With DFT-LDA, we obtain for ScTi3 [Cmcm] a theoretical bandgap energy of 0.00 eV. With RS-DDH, we obtain for Ca4LaB3O10 [Cm] (at 5 GPa) a theoretical bandgap energy of 7.71 eV.